Simulation summary

Crystal, Symmetry, Functional, Shortest distance between two atoms other than H [Å]
monoclinic SnGe5, P21/m, r²SCAN, 2.444
Ge2Si3, C2/c, HSE06, 2.349
monoclinic Ge3Si, P21/m, HSE06, 2.386